Simulation summary

With evGW0@r2SCAN, we obtain for rhombohedral ordered MnClBr₀.₅I₀.₅ [R3m] (uniaxial strain ∥ [0001]: +1%) a calculated band gap of 4.1 eV.